| Crystal | Space group | Theory | Remark | Sc$_5$InN$_6$–Y$_5$InN$_6$ mixing energy (P2/m endmembers as reference) [meV/atom] |
|---|---|---|---|---|
| YSc4InN6 | Pm | DFT (LDA) | doubtful: it includes the strain energy of another functional's geometry | 24.49 |